Pb3SnS4(10-10) surface [R-3m], slab thickness = 4.8 Å by PBEsol => conduction band minimum below the vacuum level 4.18 eV
AuGaTe2 [Ibam], sheet, 2 monolayers by PBEsol+D3 => conduction band minimum below the vacuum level 4.55 eV
CdHg4SSe4(010) surface [Imm2], slab thickness = 8.6 Å by HSE12s => conduction band minimum below the vacuum level 4.56 eV
MgZn2Se3(100) surface [I-4m2], slab thickness = 4.0 Å by PBEsol+D3 => conduction band minimum below the vacuum level 3.26 eV
HfTiNi2Si2(11-20) surface [R3m], slab thickness = 4.0 Å by r2SCAN => conduction band minimum below the vacuum level 3.75 eV
ordered Cd0.6Zn0.4S(100) surface [C2], slab thickness = 17.9 Å by HSE06 => conduction band minimum below the vacuum level 4.67 eV
TaO2 [P21/c], (010) surface, 9.6 Å film by HSE06 => conduction band minimum below the vacuum level 3.57 eV
Cu2MoSe4, sheet by HSE12s => conduction band minimum below the vacuum level 4.35 eV